Computed values

When Zn<sub>5</sub>HgSe<sub>6</sub> (#6) (+2% (001) biaxial strain) is calculated with PBEsol, the hole mass (harmonic mean over directions) is 0.189 m_e, the energy relative to the unstrained cell is 6.381 meV/atom and the mean in-plane stress, positive in tension is 2.248 GPa.

We ran PBE on Al<sub>3</sub>InZn<sub>2</sub>O<sub>8</sub> (#8) (-3% (100) biaxial strain) (remark: doubtful) and found that its hole mass (harmonic mean over directions) is 1.931 m_e.

We ran GLLB-SC on Mg3Be3Zn2S8 (C2/m) and found that its hole mass (harmonic mean over directions) is 0.842 m_e.

We ran GFN1-xTB (tight binding) on Mo<sub>2</sub>W<sub>2</sub>S<sub>3</sub>Se<sub>5</sub> (#156) (-2% (0001) biaxial strain) and found that its hole mass (harmonic mean over directions) is 1.202 m_e, its energy relative to the unstrained cell is 9.031 meV/atom and its mean in-plane stress, positive in tension is -4.044 GPa.

We ran PBEsol on a two-dimensional (2D) nanosheet of Ti<sub>2</sub>ZrHf<sub>2</sub>S<sub>10</sub> (uniaxial strain of +1% in the sheet plane, transverse to the shortest primitive vector, no Poisson relaxation) and found that its hole mass (harmonic mean over directions) is 0.194 m_e, its energy relative to the unstrained cell is 0.675 meV/atom and its uniaxial stress, positive in tension is 0.798 N/m.

When CdCa<sub>5</sub>O<sub>6</sub> (#8) is calculated with PBE+D3(BJ) (remark: doubtful), the hole mass (harmonic mean over directions) is 2.019 m_e.

When AgBF<sub>4</sub> (silver tetrafluoroborate) (#63) is calculated with r2SCAN (remark: doubtful), the hole mass (harmonic mean over directions) is 5.220 m_e.

When TiSiO<sub>4</sub> (titanium orthosilicate) (#216) is calculated with PBEsol (remark: doubtful), the hole mass (harmonic mean over directions) is 1.628 m_e.

We ran r2SCAN on CdAl2Te4 (I-4) (at 4 GPa) and found that its hole mass (harmonic mean over directions) is 0.283 m_e.

When InGa<sub>5</sub>N<sub>6</sub> (#156) ((0001) plane strained biaxially by +1%, remaining dimensions unchanged) is calculated with PBE, the hole mass (harmonic mean over directions) is 0.466 m_e, the energy relative to the unstrained cell is 2.882 meV/atom and the mean in-plane stress, positive in tension is 3.679 GPa.

We ran PBEsol on β-quartz silica (remark: doubtful) and found that its hole mass (harmonic mean over directions) is 2.839 m_e.

When Si<sub>3</sub>GeAs<sub>4</sub>SeO (#1) is calculated with PBE, the hole mass (harmonic mean over directions) is 0.287 m_e.

We ran PBE+D3(BJ) on KNa2SbCl6 (P4/m) and found that its hole mass (harmonic mean over directions) is 0.488 m_e.

We ran LDA on Ge<sub>2</sub>N<sub>2</sub>O (#36) and found that its hole mass (harmonic mean over directions) is 1.576 m_e.

When hexagonal zinc metatitanate is calculated with r2SCAN, the hole mass (harmonic mean over directions) is 1.438 m_e.

We ran PBEsol on a sheet of Sc2Se2Te (+2.4% biaxial strain in its plane) and found that its hole mass (harmonic mean over directions) is 0.184 m_e, its energy relative to the unstrained cell is 8.416 meV/atom and its mean in-plane stress, positive in tension is 2.218 N/m.

When SnHfPb<sub>2</sub>O<sub>6</sub> (#123) is calculated with PBEsol (remark: doubtful), the hole mass (harmonic mean over directions) is 1.624 m_e.

We ran LDA on SC16 aluminum arsenide (remark: doubtful: the gap is so narrow that the bands may be inverted) and found that its hole mass (harmonic mean over directions) is 0.089 m_e.

We ran PBE on Si<sub>3</sub>GeN<sub>4</sub>SeO (#1) (-0.75% (100) biaxial strain) (remark: doubtful) and found that its hole mass (harmonic mean over directions) is 1.908 m_e.

When Al<sub>4</sub>GaInN<sub>6</sub> (#156) ((0001) plane strained biaxially by +1.5%, remaining dimensions unchanged) is calculated with PBE, the hole mass (harmonic mean over directions) is 0.773 m_e.

When InAl2As3 (P3m1) is calculated with PBEsol, the hole mass (harmonic mean over directions) is 0.157 m_e, the shear modulus (Hill average) is 34.34 GPa, the Young's modulus (Hill average) is 87.78 GPa, the elastic constant C11 is 118.1 GPa and the elastic constant C12 is 42.88 GPa.

When ordered MgS<sub>0.75</sub>Te<sub>0.25</sub> (#156) is calculated with PW91, the hole mass (harmonic mean over directions) is 0.428 m_e.

When α-lithium nitride (-0.5% (0001) biaxial strain) is calculated with r2SCAN, the hole mass (harmonic mean over directions) is 1.401 m_e, the energy relative to the unstrained cell is 0.626 meV/atom and the mean in-plane stress, positive in tension is -0.984 GPa.

When Sc<sub>2</sub>GaInN<sub>4</sub> (#6) is calculated with PBEsol (remark: doubtful), the hole mass (harmonic mean over directions) is 1.814 m_e.

When Sn<sub>2</sub>ZnMgO<sub>6</sub> (#146) (with the lattice vectors of CdZnSn<sub>2</sub>O<sub>6</sub>) is calculated with PBE (remark: doubtful), the hole mass (harmonic mean over directions) is 3.088 m_e.

We ran optB88-vdW on AlGa<sub>2</sub>PAs<sub>2</sub> (#119) and found that its hole mass (harmonic mean over directions) is 0.143 m_e, its shear modulus (Hill average) is 43.44 GPa, its Young's modulus (Hill average) is 107.0 GPa, its elastic constant C11 is 132.0 GPa and its elastic constant C12 is 20.93 GPa.

We ran r2SCAN on Al<sub>2</sub>GeSiO<sub>7</sub> (#8) (remark: doubtful) and found that its hole mass (harmonic mean over directions) is 1.960 m_e.

When ordered Hg<sub>0.2</sub>Zn<sub>0.8</sub>Te (#82) is calculated with vdW-DF-cx, the hole mass (harmonic mean over directions) is 0.132 m_e.

When AlGa<sub>2</sub>InO<sub>6</sub> (#146) (-1.2% (0001) biaxial strain) is calculated with revTPSS (remark: doubtful), the hole mass (harmonic mean over directions) is 2.170 m_e.

When PbBr<sub>2</sub> (lead bromide) (#136) is calculated with PBEsol, the hole mass (harmonic mean over directions) is 0.989 m_e.

We ran AM05 on Mg<sub>2</sub>GeSnO<sub>6</sub> (#9) ((100) plane strained biaxially by +1.5%, remaining dimensions unchanged) and found that its hole mass (harmonic mean over directions) is 5.138 m_e.

We ran PBEsol on Ga<sub>4</sub>CdMgO<sub>8</sub> (#216) (uniaxial strain ∥ [110]: +2%) (remark: doubtful) and found that its hole mass (harmonic mean over directions) is 1.042 m_e.